crystal; system; theory; remark; result
Bi at the Σ5 (310)[001] symmetric tilt grain boundary in fcc Cu; one solute atom per 0.81 nm²; RPBE; only its sign in r2SCAN was checked against measurements; Rice-Wang change in work of separation per solute atom, solute at its most stable site on either fracture surface (negative if embrittling) -1.27 eV
F at the Σ3 (112)[1-10] symmetric tilt grain boundary in bcc Mo; one solute atom per 0.73 nm²; r²SCAN; only its sign was checked against measurements; "Rice-Wang change in work of separation per solute atom, solute at its most stable site on either fracture surface (negative if embrittling) -4.97 eV; ΔW_sep per unit area with the solute on its preferred fracture surface, at the most stable site -1.09 J/m2"